| compound | space group | case | functional | DOS within ~0.4 eV of E_F [states/eV per atom] |
|---|---|---|---|---|
| hafnium tantalum silicide (HfTaSi2) | R-3m, #166 | Ta_Hf^0 defect, 28-atom supercell | PBEsol | 0.505 |